We ran r2SCAN meta-GGA on Pt2ZrAl [P63/mmc] and found that its interband ε2 (3 eV) is 19 and its interband ε2 (5 eV) is 9.8. We ran r2SCAN meta-GGA on Au7Sn [C2/m] and found that its interband ε2 (3 eV) is 8.4 and its interband ε2 (5 eV) is 5.2. We ran r2SCAN meta-GGA on La2MgNi3Sb4 [P-4m2] and found that its interband ε2 (0.5 eV) is 43, its interband ε2 (0.75 eV) is 26, its interband ε2 (1 eV) is 23, its interband ε2 (1.25 eV) is 21, its interband ε2 (1.5 eV) is 20 and its interband ε2 (2 eV) is 19. When Sc9Mg5Ni4 [P4/mmm] is calculated with r2SCAN meta-GGA, the interband ε2 (0.5 eV) is 114, the interband ε2 (0.75 eV) is 47, the interband ε2 (1 eV) is 35, the interband ε2 (1.25 eV) is 26, the interband ε2 (1.5 eV) is 18 and the interband ε2 (2 eV) is 14. We ran r2SCAN meta-GGA on Hf6WSb2 [P-62m] and found that its interband ε2 (0.5 eV) is 76, its interband ε2 (0.75 eV) is 40, its interband ε2 (1 eV) is 46, its interband ε2 (1.25 eV) is 32, its interband ε2 (1.5 eV) is 26 and its interband ε2 (2 eV) is 20. We ran r2SCAN meta-GGA on Ca2PtGa7 [P-4m2] and found that its interband ε2 (0.5 eV) is 42, its interband ε2 (0.75 eV) is 34, its interband ε2 (1 eV) is 28, its interband ε2 (1.25 eV) is 22, its interband ε2 (1.5 eV) is 19 and its interband ε2 (2 eV) is 28. When Tb3Cu4Si4 [Immm] is calculated with r2SCAN meta-GGA, the interband ε2 (3 eV) is 17 and the interband ε2 (5 eV) is 10. We ran r2SCAN meta-GGA on SrCu2Zn [R3m] and found that its interband ε2 (0.5 eV) is 61, its interband ε2 (0.75 eV) is 35, its interband ε2 (1 eV) is 24, its interband ε2 (1.25 eV) is 16, its interband ε2 (1.5 eV) is 8.6 and its interband ε2 (2 eV) is 4.9. When Zr6AuSb2 [P-62m] is calculated with r2SCAN meta-GGA, the interband ε2 (3 eV) is 12 and the interband ε2 (5 eV) is 8.3. When CaLa2YSe4 [P2/m] is calculated with r2SCAN+rVV10, the interband ε2 (3 eV) is 1.1 and the interband ε2 (5 eV) is 6.9. We ran r2SCAN meta-GGA on Sc2RuSn2 [C2/m] and found that its interband ε2 (0.5 eV) is 44, its interband ε2 (0.75 eV) is 32, its interband ε2 (1 eV) is 28, its interband ε2 (1.25 eV) is 27, its interband ε2 (1.5 eV) is 23 and its interband ε2 (2 eV) is 19. When Tl2SnTeSe [P21/m] is calculated with r2SCAN+rVV10, the interband ε2 (3 eV) is 21 and the interband ε2 (5 eV) is 7.4. We ran r2SCAN meta-GGA on Hf5Sn2C3 [R-3m] and found that its interband ε2 (0.5 eV) is 35, its interband ε2 (0.75 eV) is 29, its interband ε2 (1 eV) is 23, its interband ε2 (1.25 eV) is 22, its interband ε2 (1.5 eV) is 19 and its interband ε2 (2 eV) is 17. We ran r2SCAN meta-GGA on Nb2CrSi2 [P4/mbm] and found that its interband ε2 (3 eV) is 17 and its interband ε2 (5 eV) is 11. When Mg2Ag2In [C2/c] is calculated with r2SCAN meta-GGA, the interband ε2 (0.5 eV) is 46, the interband ε2 (0.75 eV) is 31, the interband ε2 (1 eV) is 29, the interband ε2 (1.25 eV) is 30, the interband ε2 (1.5 eV) is 30 and the interband ε2 (2 eV) is 28. When Sr2RhIrGa4 [Amm2] is calculated with r2SCAN meta-GGA, the interband ε2 (0.5 eV) is 48, the interband ε2 (0.75 eV) is 34, the interband ε2 (1 eV) is 29, the interband ε2 (1.25 eV) is 25, the interband ε2 (1.5 eV) is 20 and the interband ε2 (2 eV) is 10. We ran r2SCAN meta-GGA on RhPd2Pt2 [R-3m] and found that its interband ε2 (3 eV) is 12 and its interband ε2 (5 eV) is 4.8. We ran r2SCAN+rVV10 on Ba2RhAs [Amm2] and found that its interband ε2 (0.5 eV) is 8.4, its interband ε2 (0.75 eV) is 5.7, its interband ε2 (1 eV) is 4.8, its interband ε2 (1.25 eV) is 8.7, its interband ε2 (1.5 eV) is 17 and its interband ε2 (2 eV) is 15. When PdZn11In [C2/m] is calculated with r2SCAN meta-GGA, the interband ε2 (3 eV) is 9.5 and the interband ε2 (5 eV) is 3.2. When CaCu3Ga2 [P6/mmm] is calculated with r2SCAN meta-GGA, the interband ε2 (0.5 eV) is 75, the interband ε2 (0.75 eV) is 51, the interband ε2 (1 eV) is 39, the interband ε2 (1.25 eV) is 18, the interband ε2 (1.5 eV) is 12 and the interband ε2 (2 eV) is 13. We ran r2SCAN meta-GGA on Nb2FeSi3 [P63/mmc] and found that its interband ε2 (0.5 eV) is 70, its interband ε2 (0.75 eV) is 45, its interband ε2 (1 eV) is 27, its interband ε2 (1.25 eV) is 21, its interband ε2 (1.5 eV) is 23 and its interband ε2 (2 eV) is 28. When ScHfCo4 [F-43m] is calculated with r2SCAN meta-GGA, the interband ε2 (3 eV) is 16 and the interband ε2 (5 eV) is 8.4. We ran r2SCAN meta-GGA on Ca5In3 [P-62m] and found that its interband ε2 (3 eV) is 7.6 and its interband ε2 (5 eV) is 5.5. We ran r2SCAN meta-GGA on WRhPt4 [Pmmm] and found that its interband ε2 (3 eV) is 20 and its interband ε2 (5 eV) is 6.9.